Computed values

| Crystal | System | Functional | Remark | log₁₀(k/s⁻¹) at 200 °C | log₁₀(k/s⁻¹) at 300 °C | log₁₀(k/s⁻¹) at 400 °C |
|---|---|---|---|---|---|---|
| inward transport of phosphorus atoms at the (100)-oriented rhodium surface | 1.7 P/nm², surface → subsurface (2.15–4.3 Å), most stable sites | rev-vdW-DF2 + harmonic transition-state theory | not checked against measurements; the saddle leads to a state with a displaced host atom | -26.4 | -19.6 | -14.9 |
| outward diffusion of H at the Cu(100) surface | the most weakly bound atom of an adsorbed layer of 15.4 H atoms/nm² (9 per cell), with the others left on the surface, from its most stable site 2.15 to 4.3 Å deep to that up to 2.15 Å deep, no tunneling | r2SCAN+rVV10 + harmonic transition-state theory on rescaled rev-vdW-DF2 geometries and vibrations | not checked against measurements; metastable, as a structure with another adatom moved lies lower; the saddle leads to a state with another adatom moved | 9.2 | 9.9 | 10.3 |